Calculations on a Zn atom (with a share of the trapped electrons; neighbours O at 1.96, 2.03 and 2.26 Å; nearest metal Zn at 2.76 Å; 1.49 Å from the defect) at an O vacancy (charge 0; the missing O was bonded to 2 In and 2 Zn; nearest metals Zn at 1.5 Å, Zn at 1.9 Å, In at 1.9 Å, In at 2.4 Å and Ga at 3.5 Å) in a-InGaZnO4 (cooling rate 270 K/ps) with HSE06 ΔSCF on r2SCAN geometries (remark: not checked against measurements; a learned potential made the glass) yield an EB(Zn 2p) − ⟨EB(Zn 2p, defect-free film)⟩ of 0.18 eV.